[PBEsol ΔSCF on r2SCAN+rVV10 geometries] adsorbate-free W (110) facet, surface W atom (bonded to 10 W, and to O and C of the adsorbate; level with the adsorbate-free surface's top heavy atom; one of 2 alike) beside reacted tricarbonyl(2,3-dimethylbutadiene)ruthenium (split into C8H10O2Ru (on W) and CO (on W)), areal coverage of 0.88 per square nanometer (remark: its lab check passed, but had no case like this; other products may be lower): core-level W 4f7/2 binding energy (from the Fermi level, calibrated to one measured line) = 31.52 eV, core-level W 4f7/2 binding-energy shift (relative to the substrate's own line) = 0.13 eV